Calculated properties

Task: estimate the DFT (r2SCAN) result for the N 1s XPS peak of ordered Sc0.5Al0.5N (space group Pmc2_1) (reference: TiN, in space group 225).
Answer: binding energy relative to the valence band maximum 394.53 eV, core-level shift -2.64 eV, initial-state term of the binding energy shift ΔEB -3.63 eV and final-state relaxation component of ΔBE 0.99 eV